Simulation summary

PBE+D3(BJ) predicts that Si substituting for As (site 3 of 8) in As4P [Cm] (1 in 24) has a substitutional energy of 0.19 eV. HSE06@PBE gives a neutral Se-on-Pd antisite in PtPdSe2S2 [P2_1/c] (calculated in a cell of 24 atoms) a calculated largest E_g near the Fermi energy of 0.828 eV and a calculated HOMO-LUMO gap of 0.828 eV. PBEsol predicts that a (001) slab of MgPt2Al [P2_1] (14.9 Å thin film) has a surface formation energy of 1.31 J m⁻². PBEsol+D3(BJ) gives a (110) slab of zinc-blende gallium nitride (7.9 Å thin film) an E_vac − E_CBM of 4.21 eV. When GaN (wurtzite, P63mc) is measured, the electron affinity is 4.2 eV. PBEsol gives a (001) slab of orthorhombic indium monosulfide (3.9 Å thin film) a surface formation energy of 0.19 J m⁻². PBEsol gives YHf2B6 [R-3m] a V/N of 10.4 Å^3/atom. PBE gives a (111) slab of Al3Ag [Pm-3m] (18.8 Å thin film) a WF of 4.11 eV. PBEsol gives rutile tungsten dioxide [P4_2/mnm] a DOS within ~0.2 eV of E_F of 0.282 states/eV per atom. PBE predicts that a (111) film of PdAl2 (about 14 Å thick, with Cd for the outermost Al) has an average nearest-neighbor distance ⟨d_NN⟩ of 2.579 Å, a thickness between the outermost atoms of 12.77 Å and a substituent–host nearest-neighbor distance in the film of 2.752 Å. PBE+D3(BJ) gives a sheet of TiVP2S6 [C2] (2 layers) (remark: doubtful) a DOS within ~0.2 eV of E_F of 0.289 states/eV per atom, a spin polarization around the Fermi energy of -99.59 % and a maximum spin magnetic moment on a single atom of 1.901 μB. PBEsol gives a (001) slab of orthorhombic chromium monoboride (5.8 Å thin film) (remark: doubtful: it includes the strain energy of another functional's geometry) a surface formation energy of 4.32 J m⁻². PBE predicts that a (110) slab of YScInN3 [I4mm] (9.5 Å thin film) has an ionisation energy of 3.71 eV. r2SCAN gives N incorporated on the O sublattice in xenotime yttrium phosphate (substitution level 1/24) a unit cell dimension a of 6.921 Å, a unit cell dimension c of 6.036 Å, an average distance from the dopant site to its nearest neighbor of 1.625 Å and a change in average atomic volume of 0.673 %. PBEsol predicts that the (010) surface of FeB4 [Pnnm] (7.9 Å film) (remark: doubtful) has a DOS within ~0.2 eV of E_F of 0.368 states/eV per atom. optB86b-vdW gives ordered Cd0.75Mg0.25Se [R-3m] a DOS within ~0.4 eV of E_F of 0.273 states/eV per atom. r2SCAN+D3(BJ) predicts that an isolated sheet of Janus SnSSe [P3m1] (N = 3 layers) has a cleavage energy E_cl of 0.31 J m⁻². PBEsol predicts that the (100) surface of orthorhombic ZnSiN2 [Pna21] (5.2 Å film) has an average nearest-neighbor distance ⟨d_NN⟩ of 1.719 Å, a vertical distance between the film's topmost and bottommost nuclei of 3.653 Å and a minimum interatomic distance of 1.654 Å. PW91 gives Li incorporated on the Ni sublattice in L11 NiCu [R-3m] (12.5% Li-doped) a DOS within ~0.4 eV of E_F of 0.809 states/eV per atom. PBE+D3 predicts that the neutral Sn vacancy in α-tin monoxide (O-rich case, periodic cell with 32 atoms) has a defect formation energy of -0.07 eV. PBEsol predicts that PtPdTe4 [C2/m] has a minimum interatomic distance of 2.685 Å. PBEsol predicts that B2 BeNi has a ΔE_f of -0.49 eV per atom. MACE-MPA-0 (machine-learned potential) predicts that As incorporated on the Bi sublattice (site 6 of 6) in ordered Ga0.5Al0.5Bi [P1] (substitution level 1/12) has a substitutional energy of -0.62 eV. PBEsol gives the neutral Ge vacancy (next to 3 Si and 1 Sn) in ordered Sn0.125Ge0.625Si0.25 [P3m1] (32-atom supercell, referenced to the pure elements) a defect formation energy of 1.33 eV. PBE predicts that Mg4Sn3SiN8 [P3m1] (remark: doubtful) has a shear modulus (VRH average) of 60.18 GPa, a Young's modulus (Voigt–Reuss–Hill average) of 154.9 GPa, an elastic modulus C11 of 215.7 GPa, an elastic modulus C12 of 95.93 GPa, an elastic modulus C13 of 66.08 GPa and an elastic modulus C33 of 205.4 GPa. PBEsol predicts that rock-salt LiCl [Fm-3m] has a calculated largest E_g near the Fermi energy of 6.347 eV and a calculated HOMO-LUMO gap of 6.347 eV. In the lab, LiCl (Fm-3m) shows a band gap of 9.5 eV (NaCl structure, approximate value). LDA gives the neutral Sc vacancy (site 1 of 3) in YSc2N3 [C2/m] (calculated in a cell of 24 atoms) (remark: doubtful: the moment doesn't fit the electron count, so bands are partly filled on this k-mesh) a calculated largest E_g near the Fermi energy of 0.341 eV and a calculated HOMO-LUMO gap of 0.000 eV. PBEsol gives ordered Ge0.5Si0.5O2 [P321] a ΔE_f of -2.27 eV per atom. r2SCAN predicts that a sheet of ZrSn2Se6 has a hole conductivity effective mass (directional harmonic mean) of 0.308 m_e. GFN1-xTB (tight binding) predicts that a neutral W interstitial in W [Im-3m] (32-atom cell, from the pure elements) has a defect formation energy of 12.91 eV. r2SCAN gives a (110) slab of full-Heusler LiPd2Ge (4.2 Å thin film) a DOS within ~0.2 eV of E_F of 0.410 states/eV per atom. WC gives the (001) surface of rutile VO2 [P42/mnm] (7.0 Å film) a WF of 4.35 eV. Experimentally, VO2 (P21/c) has a work function of 4.81 eV. PBEsol predicts that a (110) slab of CsCl-type TiRu (10.9 Å thin film) has a DOS within ~0.2 eV of E_F of 0.716 states/eV per atom.